* C14H16AlNS2 (#2): DFT-HSE06 calculated band gap 3.45 eV
* SrNi(PO4)2 (#12): r2SCAN+U distance to the next valence band 0.00 eV
* Zr4O (Cmce): DFT-r2SCAN volume 19.2 Å³/atom
* CoRhTe4 (#10): r2SCAN+rVV10 unscreened plasma energy of free electrons 4.44 eV, least unscreened plasma energy over polarisations 3.38 eV, lowest plasmon 18.96 eV, sunlight absorbed by an opaque piece 43 %, daylight through a 10 nm film 22 %, width of hyperbolic range 0.00 eV
* SrPdF6 (#148): DFT-r2SCAN electron density of states mass 20 m_e, effective density of conduction states at 300 K 2.2e+21 per cm³, distance to the next conduction band 0.00 eV, hole mass 6.4 m_e, hole density of states mass 16 m_e, effective density of valence states at 300 K 1.6e+21 per cm³
* LaZnInTe3 (#11): r2SCAN+rVV10 band centre from the valence band top (filled shells, In 5s) -3.29 eV, electrons per atom (filled shells, In 5p) 1.1, electrons per atom (filled shells, Te 5s) 1.7, band centre from the valence band top (filled shells, Te 5s) -10.84 eV, electrons per atom (filled shells, Te 5p) 4.6, band centre from the valence band top (filled shells, Te 5p) -2.27 eV
* TlGaSnSe3 (Cmcm): r2SCAN+rVV10 mean Bader basin volume (Tl) 31.2 Å³, mean Bader basin volume (Ga) 14.2 Å³, mean Bader basin volume (Sn) 22.8 Å³, mean Bader basin volume (Se) 33.1 Å³
* Pd4Ag2Au3 (C2/m): DFT-r2SCAN resistivity times mean free path along worst axis 13.4 ×10⁻¹⁶ Ω m²